Task: estimate the PBEsol on HSE06 geometries result for a vacancy of In in zinc-blende InP [F-43m] (charge -1, spin 1, about C2v symmetry, nucleus: P with 3 In at 2.52 to 2.53 Å, 3.99 Å from the atom with the most spin, mean of 2 alike) (remark: a lower, rearranged state exists; the ground state is unsure; the isotropic part lacks core polarization; in a test radical the isotropic part was over 25% off the all-electron value).
Answer: isotropic ³¹P hyperfine coupling a 63.2 MHz and axial ³¹P hyperfine coupling b (A∥ = a + 2b) 9.78 MHz

Q: What does HSE06 give for a phosphorus dopant on a silicon site paired with a phosphorus dopant on a silicon site (PSi–PSi) in quartz (SiO2) [P3_221] (charge +1, spin 1/2, about C1 symmetry, nucleus: P with 4 O at 1.56 to 1.93 Å, part of the defect and with the most spin) (remark: this charge is never the stable one; the isotropic part lacks core polarization)?
A: The isotropic ³¹P hyperfine coupling a is 3665 MHz and the axial ³¹P hyperfine coupling b (A∥ = a + 2b) is 157 MHz.